Calculated properties

According to r2SCAN+rVV10, the removal of one surface atom as InCl2(g) on initially bare In0.5Ga0.5As(110), after adsorbing 11.0 Cl per nm² (1.46 nm² cell) (remark: not checked against measurements; a rebuilt layer, which a real surface needn't reach; an upper bound; the alloy is an ordered stand-in) has a removal energy (at the easiest site found, with any ligands taken from the surface) of 3.53 eV.

At the r2SCAN with HSE06 band edges + a hydrogenic model with r2SCAN's band mass level, interstitial Na in MgZn3Se4 [P-43m] (an ordered alloy, in the growth that favours it most, with chemical potentials relative to the elements of -1.14 eV for Na) (remark: a lower state may be missing; not checked against measurements) shows a formation energy with Fermi level at valence band top (charge 0) of 2.09 eV.

According to r2SCAN, interstitial H near the interface of Al2O3 on cation-terminated In0.5Ga0.5As(001) (0.6 Å into the amorphous Al2O3 from interface 1, the upper cation-terminated (001) face of In0.5Ga0.5As against Al2O3, bonded to 1 O at charge +1, bonded to 1 O at charge -1) (remark: one site in one model; shallow levels aren't counted) has a stable charge across the gap of In0.5Ga0.5As of 1 e.

According to DD-PBE0 on HSE06 geometries, a Pt_Ga center in gallium nitride (charge -1, spin 1, about C3v symmetry, nucleus: Ga with 4 N at 1.91 to 1.97 Å, 3.18 Å from the atom with the most spin, mean of 6 alike) has a quadrupole coupling eQVzz/h of ⁶⁹Ga of -12.4 MHz and a net spin on the atom (in its Voronoi cell) of 0.009 electrons.